Calculated properties

crystal	system	method	remark	thermodynamic threshold (T = 0 K) [eV]
gas-phase dissociative electron attachment e⁻ + Htfac → CF3C(OH)CHCO + CH3⁻	parent molecule: trifluoroacetylacetone (enol)	B2GP-PLYP-D3(BJ)//ωB97X-D3(BJ)	not checked against measurements	3.81
the gas-phase dissociative ionization e⁻ + Ti(NH2)4 → Ti(NH2)3⁺ + NH2 + 2 e⁻	-	CCSD(T)//ωB97X-D3(BJ)	not checked against measurements	10.18
gas-phase ion-pair formation e⁻ + IrCp(CO)(N2) → IrCp(CO)⁻ + N2⁺ + e⁻	-	B2GP-PLYP-D3(BJ)//ωB97X-D3(BJ)	not checked against measurements	15.40
gas-phase dissociative ionization e⁻ + BMe(NMe2)2 → BMe(NMe2)⁺ + NMe2 + 2 e⁻	-	PBE0-D3(BJ)//ωB97X-D3(BJ)	not checked against measurements	10.19
gas-phase dissociative electron attachment e⁻ + GaH(OtBu) → Ga(OtBu) + H⁻	-	CCSD(T)//ωB97X-D3(BJ)	not checked against measurements	0.29
non-resonant production of the fragment ion pair Ga⁺ + OH⁻ by electron impact on gaseous Ga(OH)	-	ωB97M-V//ωB97X-D3(BJ)	not checked against measurements	8.86
gas-phase dissociative attachment (e + SbH$_{2}$(NCO) → NCO⁻ + SbH$_{2}$)	-	PBE0-D3(BJ)//ωB97X-D3(BJ)	not checked against measurements	-0.26
gas-phase dissociative electron attachment e⁻ + SnMe2(OMe)2 → SnMe(OMe)2 + CH3⁻	-	ωB97M-V//ωB97X-D3(BJ)	not checked against measurements	2.86
the gas-phase dissociative ionization e⁻ + SiMe2I → SiMe2⁺ + I + 2 e⁻	-	r2SCAN-D4//ωB97X-D3(BJ)	not checked against measurements	10.16
gas-phase ion-pair formation e⁻ + B(vinyl)3 → B(vinyl)2⁺ + C2H3⁻ + e⁻	-	CCSD(T)//ωB97X-D3(BJ)	not checked against measurements	10.28
dissociative electron ionisation of an isolated HfCl$_{4}$(C$_{2}$H$_{4}$) molecule giving neutral HfCl$_{3}$(C$_{2}$H$_{4}$), Cl⁺ and 2 outgoing electrons	-	PBE0-D3(BJ)//ωB97X-D3(BJ)	not checked against measurements	16.97
loss of Br⁻ from PtOBr on gas-phase electron attachment to leave neutral PtO	-	r2SCAN-D4//ωB97X-D3(BJ)	not checked against measurements; a ground state's spin is unsure	-0.29
dipolar dissociation (DD) channel e⁻ + PO$_{2}$H → O⁻ + [P(O)H]⁺ + e⁻ (gas phase)	-	ωB97M-V//ωB97X-D3(BJ)	not checked against measurements	14.55
dissociative electron ionisation of an isolated LaH$_{2}$(OH) molecule giving neutral LaH(OH), H⁺ and 2 outgoing electrons	-	B2GP-PLYP-D3(BJ)//ωB97X-D3(BJ)	not checked against measurements	16.32
gas-phase dissociative ionization e⁻ + GaMe(SMe) → GaMe + SMe⁺ + 2 e⁻	-	CCSD(T)//ωB97X-D3(BJ)	not checked against measurements	11.00
the gas-phase ion-pair formation e⁻ + YH2 → YH⁺ + H⁻ + e⁻	-	ωB97M-V//ωB97X-D3(BJ)	not checked against measurements	8.16
dipolar dissociation (DD) channel e⁻ + FeBr$_{2}$(CO)$_{2}$ → Br⁻ + [FeBr(CO)$_{2}$]⁺ + e⁻ (gas phase)	-	B2GP-PLYP-D3(BJ)//ωB97X-D3(BJ)	not checked against measurements	7.27
dissociative electron ionisation of an isolated WF$_{2}$Cl$_{2}$ molecule giving neutral WFCl$_{2}$, F⁺ and 2 outgoing electrons	-	PBE0-D3(BJ)//ωB97X-D3(BJ)	not checked against measurements	22.35
dissociative attachment process e + IrF$_{3}$ → F + IrF$_{2}$⁻ in the gas phase	-	PBE0-D3(BJ)//ωB97X-D3(BJ)	not checked against measurements	0.53
dissociative attachment process e + SnOBr$_{2}$ → O + SnBr$_{2}$⁻ in the gas phase	-	B2GP-PLYP-D3(BJ)//ωB97X-D3(BJ)	not checked against measurements	0.70
gas-phase dissociative ionization e⁻ + SnH2(py) → SnH2⁺ (as loosely held pieces) + pyridine + 2 e⁻	py: pyridine	ωB97M-V//ωB97X-D3(BJ)	not checked against measurements	8.62
loss of F⁻ from InF$_{3}$(CO) on gas-phase electron attachment to leave neutral InF$_{2}$(CO)	-	CCSD(T)//ωB97X-D3(BJ)	not checked against measurements	1.35
gas-phase dissociative electron attachment e⁻ + SiCpH → SiCp + H⁻	-	ωB97M-V//ωB97X-D3(BJ)	not checked against measurements	2.39
EI fragmentation ZrF$_{2}$(NH$_{2}$) + e⁻ → [NH$_{2}$]⁺ + ZrF$_{2}$ + 2e⁻ (gas phase)	-	r2SCAN-D4//ωB97X-D3(BJ)	not checked against measurements; a ground state's spin is unsure	15.55